Simulation summary

With GGA-PBEsol, we obtain for a (111) film of MgAg$_{3}$ (about 7 Å thick, with Ti for the outermost Mg) a mean distance to the nearest neighbour of 2.872 Å, a height between the outermost atoms of 4.710 Å and a distance from a replaced site to the nearest atom of the rest of the film of 2.885 Å.

Calculations on a (001)-oriented Pd surface (5.8 Å film) with GGA-PBEsol yield a mean distance to the nearest neighbour of 2.715 Å, a distance between the film's outermost nuclei of 3.804 Å and a shortest distance between two atoms of 2.715 Å.